Computed values

Q: What does GFN1-xTB (tight binding) give for AlB3N4 (space group P-43m) (+4.5% uniaxial strain along [111])?
A: The theoretical E_gap is 4.6 eV.

Task: estimate the PBEsol result for LiPtMg2 (space group P6_3/mmc).
Answer: mean atomic volume 17 A^3/atom

Task: estimate the PBE result for AgNiCu2 (space group F-43m).
Answer: softest optical mode frequency at q = 0 (negative if unstable) 149.9 cm⁻¹

Q: What does PBEsol give for MoV2NbC4 (space group Pmm2) (at 5 GPa)?
A: The theoretical E_gap is 0.0 eV.

Task: estimate the PBEsol result for MoTi3Si4 (space group Pmmm) (-0.75% biaxial strain in the (010) plane).
Answer: mean atomic volume 14 A^3/atom

Q: What does vdW-DF give for InAu2 (space group Amm2)?
A: The DOS near EF (about ±0.2 eV) is 0.307 states/eV per atom.

Task: estimate the r2SCAN result for TaPb2FeO6 (space group Pmm2) (remark: doubtful: it includes the strain energy of another functional's geometry).
Answer: formation energy per atom -2.1 eV/atom

Q: What does LDA give for TiSi (space group F-43m)?
A: The relative total energy (Pnma phase taken as zero) is 1551 meV/atom.